Task: estimate the r2SCAN+rVV10 result for an unsupported (101) nanosheet comprising 2 cationic layers of t-Hf0.5Zr0.5O2 (P42/nmc) (indexed on a 3.6 × 3.6 × 5.2 Å cell, Hf and Zr in alternate planes, bare) (remark: not checked against measurements).
Answer: diagonal component of the surface stress tensor along the 7.16 Å cell edge (tension positive) 5.78 N/m, tension-positive surface stress at right angles to the cell's 7.16 Å side 5.34 N/m and surface shear stress magnitude along the 7.16 Å cell vector 0.01 N/m